First-principles data

According to r²SCAN, an In atom (bonded to 6 O; 3.51 Å from the defect) at an O vacancy holding two H (charge 0; as two H on metals; the missing O was bonded to 2 Ga and 1 Zn; nearest metals Ga at 1.6 Å, Ga at 2.1 Å, Zn at 2.1 Å, Ga at 3.2 Å and In at 3.5 Å) in a-InGaZnO (In:Ga:Zn = 10:1:1) (remark: not checked against measurements; a learned potential made the glass; includes a lasting rearrangement of the glass; with the core hole its sign may differ) has an initial-state In 1s binding-energy shift (relative to its element's mean in the defect-free film) of 0.19 eV and an initial-state In 1s binding-energy shift (relative to the same atom without the defect) of 0.50 eV. According to r²SCAN, an In atom (bonded to 5 O; 3.59 Å from the defect) at an O vacancy (charge 0; the missing O was bonded to 2 Ga and 1 Zn; nearest metals Ga at 1.6 Å, Ga at 1.9 Å, Zn at 2.6 Å, Ga at 3.0 Å and Ga at 3.1 Å) in a-InGaZnO (In:Ga:Zn = 1:2:1) (remark: not checked against measurements; a learned potential made the glass; with the core hole its sign may differ) has an initial-state In 1s binding-energy shift (relative to its element's mean in the defect-free film) of -0.38 eV and an initial-state In 1s binding-energy shift (relative to the same atom without the defect) of 0.04 eV. According to r²SCAN, an In atom (bonded to 4 O; to 5 O without the defect; 2.69 Å from the defect) at an O vacancy holding one H (charge +1; as H on metal; the missing O was bonded to 2 In, 1 Ga and 1 Zn; nearest metals Ga at 1.9 Å, In at 2.3 Å, Zn at 2.5 Å, In at 2.7 Å and In at 3.9 Å) in a-InGaZnO (In:Ga:Zn = 4:1:1) (remark: not checked against measurements; a learned potential made the glass; without the cell's charged background, about 0.2 eV higher per unit of positive charge; with the core hole its sign may differ) has an initial-state In 1s binding-energy shift (relative to its element's mean in the defect-free film) of 0.62 eV and an initial-state In 1s binding-energy shift (relative to the same atom without the defect) of 0.26 eV. According to r²SCAN, an In atom (bonded to 5 O; 3.18 Å from the defect) at an O vacancy holding one H (charge -1; as H on metal; the missing O was bonded to 3 In; nearest metals In at 1.7 Å, In at 1.9 Å, In at 2.3 Å, Zn at 3.0 Å and In at 3.8 Å) in amorphous In-Zn-O with In:Zn = 5:1 (remark: not checked against measurements; a learned potential made the glass; it may ionize in a larger cell; metals trap two of the electrons, and in HSE06 such forms are almost never as stable as charge +1; without the cell's charged background, about 0.2 eV higher per unit of positive charge; with the core hole its sign may differ) has an initial-state In 1s binding-energy shift (relative to its element's mean in the defect-free film) of -0.29 eV and an initial-state In 1s binding-energy shift (relative to the same atom without the defect) of 0.04 eV. According to r²SCAN, an In atom (bonded to 6 O; to 5 O without the defect; 2.56 Å from the defect) at interstitial H (charge +1; as a hydroxyl; nearest metals In at 2.6 Å, Zn at 2.6 Å, In at 2.7 Å, In at 2.7 Å and In at 3.0 Å) in amorphous In-Zn-O with In:Zn = 2:1 (remark: not checked against measurements; a learned potential made the glass; includes a lasting rearrangement of the glass; without the cell's charged background, about 0.2 eV higher per unit of positive charge; with the core hole its sign may differ) has an initial-state In 1s binding-energy shift (relative to its element's mean in the defect-free film) of 0.18 eV and an initial-state In 1s binding-energy shift (relative to the same atom without the defect) of -0.07 eV. According to r²SCAN, an In atom (bonded to 6 O; 2.32 Å from the defect) at an O vacancy holding one H (charge +1; as H on metal; the missing O was bonded to 3 In; nearest metals In at 2.0 Å, In at 2.1 Å, In at 2.3 Å, Zn at 2.8 Å and Ga at 3.3 Å) in amorphous In-Ga-Zn oxide (In:Ga:Zn = 3:1:1) (remark: not checked against measurements; a learned potential made the glass; includes a lasting rearrangement of the glass; without the cell's charged background, about 0.2 eV higher per unit of positive charge; with the core hole its sign may differ) has an initial-state In 1s binding-energy shift (relative to its element's mean in the defect-free film) of 0.17 eV and an initial-state In 1s binding-energy shift (relative to the same atom without the defect) of 0.39 eV. According to r²SCAN, an In atom (neighbours O at 2.04, 2.07, 2.19, 2.19 and 2.30 Å; nearest metal In at 3.01 Å; 3.29 Å from the defect) at an O vacancy (charge +2; the missing O was bonded to 3 In; nearest metals In at 2.3 Å, In at 2.4 Å, In at 3.3 Å, In at 3.4 Å and In at 4.0 Å) in amorphous In2O3 (remark: not checked against measurements; a learned potential made the glass; includes a lasting rearrangement of the glass; without the cell's charged background, about 0.2 eV higher per unit of positive charge; with the core hole its sign may differ) has an initial-state In 1s binding-energy shift (relative to its element's mean in the defect-free film) of 0.36 eV and an initial-state In 1s binding-energy shift (relative to the same atom without the defect) of 0.30 eV. At the r²SCAN level, an In atom (bonded to 5 O and 2 H; to 6 O without the defect; 2.31 Å from the defect) at an O vacancy holding two H (charge 0; as two H on metals; the missing O was bonded to 2 In and 2 Ga; nearest metals Ga at 1.8 Å, In at 2.3 Å, Ga at 2.5 Å, In at 2.6 Å and Ga at 3.5 Å) in amorphous In-Ga-O with In:Ga = 3:1 (remark: not checked against measurements; a learned potential made the glass; with the core hole its sign may differ) shows an initial-state In 1s binding-energy shift (relative to its element's mean in the defect-free film) of 0.16 eV and an initial-state In 1s binding-energy shift (relative to the same atom without the defect) of 0.39 eV. At the r²SCAN level, an In atom (bonded to 5 O; to 6 O without the defect; 2.45 Å from the defect) at an O vacancy (charge 0; the missing O was bonded to 2 In and 2 Ga; nearest metals In at 1.9 Å, Ga at 2.1 Å, Ga at 2.2 Å, In at 2.4 Å and Zn at 2.9 Å) in amorphous In-Ga-Zn oxide (In:Ga:Zn = 2:1:2) (remark: not checked against measurements; a learned potential made the glass; it may ionize in a larger cell; with the core hole its sign may differ) shows an initial-state In 1s binding-energy shift (relative to its element's mean in the defect-free film) of 0.70 eV and an initial-state In 1s binding-energy shift (relative to the same atom without the defect) of 0.28 eV. According to r²SCAN, an In atom (with a share of the trapped electrons; neighbours O at 2.18, 2.20, 2.28, 2.45 and 2.45 Å; nearest metal Ga at 2.65 Å; 4.14 Å from the defect) at interstitial H (charge -1; as a hydroxyl; nearest metals Ga at 2.4 Å, Zn at 2.6 Å, In at 2.8 Å, Ga at 3.0 Å and Ga at 3.1 Å) in a-InGaZnO (In:Ga:Zn = 2:3:1) (remark: not checked against measurements; a learned potential made the glass; metals trap two of the electrons, and in HSE06 such forms are almost never as stable as charge +1; includes a lasting rearrangement of the glass; without the cell's charged background, about 0.2 eV higher per unit of positive charge; with the core hole its sign may differ) has an initial-state In 1s binding-energy shift (relative to its element's mean in the defect-free film) of 0.35 eV and an initial-state In 1s binding-energy shift (relative to the same atom without the defect) of 0.30 eV. At the r²SCAN level, an In atom (bonded to 5 O; to 6 O without the defect; 2.14 Å from the defect) at an O vacancy (charge 0; the missing O was bonded to 4 In; nearest metals In at 1.7 Å, In at 2.1 Å, In at 2.1 Å, In at 2.3 Å and Ga at 3.3 Å) in a-InGaZnO (In:Ga:Zn = 3:2:1) (remark: not checked against measurements; a learned potential made the glass; with the core hole its sign may differ) shows an initial-state In 1s binding-energy shift (relative to its element's mean in the defect-free film) of 0.26 eV and an initial-state In 1s binding-energy shift (relative to the same atom without the defect) of 0.65 eV. According to r²SCAN, an In atom (neighbours O at 2.01, 2.12, 2.13, 2.23 and 2.27 Å; nearest metal Ga at 3.37 Å; 2.29 Å from the defect) at an O vacancy (charge +2; the missing O was bonded to 3 In and 1 Ga; nearest metals In at 2.1 Å, Ga at 2.2 Å, In at 2.3 Å, In at 2.6 Å and Ga at 3.4 Å) in amorphous In-Ga-O with In:Ga = 1:1 (remark: not checked against measurements; a learned potential made the glass; without the cell's charged background, about 0.2 eV higher per unit of positive charge; with the core hole its sign may differ) has an initial-state In 1s binding-energy shift (relative to its element's mean in the defect-free film) of 0.38 eV and an initial-state In 1s binding-energy shift (relative to the same atom without the defect) of 0.78 eV. At the r²SCAN level, an In atom (bonded to 5 O; 3.43 Å from the defect) at an O vacancy with one H 4.2 Å away (charge -1; as H on metal; the missing O was bonded to 2 In and 1 Zn; the metals nearest to the vacant site are In at 1.6 Å, In at 1.8 Å, Zn at 2.2 Å, Zn at 2.6 Å and In at 3.4 Å) in amorphous InGaZnO4 of low density (5.24 g/cm³) (remark: not checked against measurements; a learned potential made the glass; metals trap two of the electrons, and in HSE06 such forms are almost never as stable as charge +1; without the cell's charged background, about 0.2 eV higher per unit of positive charge; with the core hole its sign may differ) shows an initial-state In 1s binding-energy shift (relative to its element's mean in the defect-free film) of 0.01 eV and an initial-state In 1s binding-energy shift (relative to the same atom without the defect) of 0.01 eV. At the r²SCAN level, an In atom (bonded to 6 O; 3.86 Å from the defect) at an O vacancy holding one H (charge +1; as H on metal; the missing O was bonded to 1 In and 2 Zn; nearest metals Zn at 1.9 Å, Zn at 2.0 Å, In at 2.1 Å, In at 3.3 Å and Ga at 3.4 Å) in amorphous In-Ga-Zn oxide (In:Ga:Zn = 3:1:2) (remark: not checked against measurements; a learned potential made the glass; without the cell's charged background, about 0.2 eV higher per unit of positive charge; with the core hole its sign may differ) shows an initial-state In 1s binding-energy shift (relative to its element's mean in the defect-free film) of -0.22 eV and an initial-state In 1s binding-energy shift (relative to the same atom without the defect) of 0.02 eV. According to r²SCAN, an In atom (bonded to 6 O; 3.44 Å from the defect) at an O vacancy holding two H (charge +2; as one H on metal and a hydroxyl; the missing O was bonded to 1 In, 2 Ga and 1 Zn; nearest metals Ga at 1.7 Å, Zn at 2.0 Å, In at 2.2 Å, Ga at 2.9 Å and In at 3.8 Å) in a-InGaZnO (In:Ga:Zn = 2:1:1) (remark: not checked against measurements; a learned potential made the glass; without the cell's charged background, about 0.2 eV higher per unit of positive charge; with the core hole its sign may differ) has an initial-state In 1s binding-energy shift (relative to its element's mean in the defect-free film) of -0.24 eV and an initial-state In 1s binding-energy shift (relative to the same atom without the defect) of -0.12 eV. At the r²SCAN level, an In atom (bonded to 6 O; 3.31 Å from the defect) at an O vacancy with one H 2.6 Å away (charge -1; as H on metal; the missing O was bonded to 2 In and 2 Zn; the metals nearest to the vacant site are In at 1.6 Å, In at 1.9 Å, Zn at 2.6 Å, Zn at 2.7 Å and Zn at 2.9 Å) in a-InGaZnO (In:Ga:Zn = 5:1:6) (remark: not checked against measurements; a learned potential made the glass; it may ionize in a larger cell; metals trap two of the electrons, and in HSE06 such forms are almost never as stable as charge +1; without the cell's charged background, about 0.2 eV higher per unit of positive charge; with the core hole its sign may differ) shows an initial-state In 1s binding-energy shift (relative to its element's mean in the defect-free film) of -0.14 eV and an initial-state In 1s binding-energy shift (relative to the same atom without the defect) of 0.07 eV. At the r²SCAN level, an In atom (bonded to 6 O; 3.84 Å from the defect) at an O vacancy holding two H (charge +2; as one H on metal and a hydroxyl; the missing O was bonded to 4 In; nearest metals In at 2.1 Å, In at 2.2 Å, In at 2.5 Å, In at 2.6 Å and Ga at 3.6 Å) in amorphous In-Ga-O with In:Ga = 2:1 (remark: not checked against measurements; a learned potential made the glass; without the cell's charged background, about 0.2 eV higher per unit of positive charge; with the core hole its sign may differ) shows an initial-state In 1s binding-energy shift (relative to its element's mean in the defect-free film) of -0.25 eV and an initial-state In 1s binding-energy shift (relative to the same atom without the defect) of 0.03 eV. At the r²SCAN level, an In atom (bonded to 4 O; 3.77 Å from the defect) at an O vacancy holding one H (charge -1; as H on metal; the missing O was bonded to 3 In; nearest metals In at 2.1 Å, In at 2.2 Å, In at 2.3 Å, Zn at 3.1 Å and Zn at 3.2 Å) in amorphous In-Zn-O with In:Zn = 1:1 (remark: not checked against measurements; a learned potential made the glass; it may ionize in a larger cell; metals trap two of the electrons, and in HSE06 such forms are almost never as stable as charge +1; without the cell's charged background, about 0.2 eV higher per unit of positive charge; with the core hole its sign may differ) shows an initial-state In 1s binding-energy shift (relative to its element's mean in the defect-free film) of 0.39 eV and an initial-state In 1s binding-energy shift (relative to the same atom without the defect) of -0.09 eV. At the r²SCAN level, an In atom (bonded to 5 O; 3.45 Å from the defect) at interstitial H (charge -1; as H on metal; nearest metals In at 1.8 Å, Ga at 2.3 Å, Ga at 2.5 Å, In at 3.0 Å and In at 3.1 Å) in amorphous In-Ga-O with In:Ga = 1:2 (remark: not checked against measurements; a learned potential made the glass; usually not the lowest form at this charge; without the cell's charged background, about 0.2 eV higher per unit of positive charge; with the core hole its sign may differ) shows an initial-state In 1s binding-energy shift (relative to its element's mean in the defect-free film) of 0.26 eV and an initial-state In 1s binding-energy shift (relative to the same atom without the defect) of -0.15 eV. At the r²SCAN level, an In atom (with a share of the trapped electrons; neighbours O at 2.15, 2.20, 2.33 and 2.34 Å; nearest metal Ga at 2.62 Å; 2.82 Å from the defect) at interstitial H (charge -1; as a hydroxyl; nearest metals Ga at 2.3 Å, Ga at 2.7 Å, Ga at 2.7 Å, Ga at 2.7 Å and In at 2.8 Å) in amorphous In-Ga-O with In:Ga = 1:5 (remark: not checked against measurements; a learned potential made the glass; metals trap two of the electrons, and in HSE06 such forms are almost never as stable as charge +1; includes a lasting rearrangement of the glass; without the cell's charged background, about 0.2 eV higher per unit of positive charge; with the core hole its sign may differ) shows an initial-state In 1s binding-energy shift (relative to its element's mean in the defect-free film) of 0.25 eV and an initial-state In 1s binding-energy shift (relative to the same atom without the defect) of -0.31 eV. At the r²SCAN level, an In atom (with a share of the trapped electrons; neighbours O at 2.12, 2.15 and 2.26 Å; nearest metal Zn at 2.80 Å; 1.91 Å from the defect) at an O vacancy (charge 0; the missing O was bonded to 2 In and 2 Zn; nearest metals Zn at 1.8 Å, In at 1.9 Å, Zn at 2.1 Å, In at 2.4 Å and Ga at 3.4 Å) in a-InGaZnO (In:Ga:Zn = 4:2:3) (remark: not checked against measurements; a learned potential made the glass; with the core hole its sign may differ) shows an initial-state In 1s binding-energy shift (relative to its element's mean in the defect-free film) of 0.35 eV and an initial-state In 1s binding-energy shift (relative to the same atom without the defect) of 0.27 eV. According to r²SCAN, an In atom (with a share of the trapped electrons; neighbours O at 2.12, 2.13, 2.15 and 2.36 Å; nearest metal In at 2.90 Å; 1.72 Å from the defect) at an O vacancy holding one H (charge -1; as H on metal; the missing O was bonded to 4 In; nearest metals In at 1.7 Å, In at 1.8 Å, In at 2.2 Å, In at 2.4 Å and Zn at 3.2 Å) in a-InGaZnO (In:Ga:Zn = 5:1:3) (remark: not checked against measurements; a learned potential made the glass; it may ionize in a larger cell; metals trap two of the electrons, and in HSE06 such forms are almost never as stable as charge +1; without the cell's charged background, about 0.2 eV higher per unit of positive charge; with the core hole its sign may differ) has an initial-state In 1s binding-energy shift (relative to its element's mean in the defect-free film) of 0.20 eV and an initial-state In 1s binding-energy shift (relative to the same atom without the defect) of 0.17 eV. According to r²SCAN, an In atom (with a share of the trapped electrons; neighbours O at 2.14, 2.16 and 2.26 Å; nearest metal Zn at 2.56 Å; 3.63 Å from the defect) at interstitial H (charge -1; as a hydroxyl; nearest metals Zn at 2.3 Å, Zn at 2.4 Å, Ga at 2.6 Å, Zn at 2.6 Å and In at 3.0 Å) in a-InGaZnO (In:Ga:Zn = 1:3:6) (remark: not checked against measurements; a learned potential made the glass; metals trap two of the electrons, and in HSE06 such forms are almost never as stable as charge +1; includes a lasting rearrangement of the glass; without the cell's charged background, about 0.2 eV higher per unit of positive charge; with the core hole its sign may differ) has an initial-state In 1s binding-energy shift (relative to its element's mean in the defect-free film) of 0.32 eV and an initial-state In 1s binding-energy shift (relative to the same atom without the defect) of -0.13 eV. At the r²SCAN level, an In atom (bonded to 5 O and 1 H; to 5 O without the defect; 2.00 Å from the defect) at an O vacancy holding two H (charge +2; as one H on metal and a hydroxyl; the missing O was bonded to 2 In and 1 Zn; nearest metals Zn at 1.9 Å, In at 2.0 Å, In at 2.0 Å, In at 3.2 Å and Zn at 3.9 Å) in amorphous In-Zn-O with In:Zn = 1:2 (remark: not checked against measurements; a learned potential made the glass; without the cell's charged background, about 0.2 eV higher per unit of positive charge; with the core hole its sign may differ) shows an initial-state In 1s binding-energy shift (relative to its element's mean in the defect-free film) of 0.52 eV and an initial-state In 1s binding-energy shift (relative to the same atom without the defect) of 0.59 eV.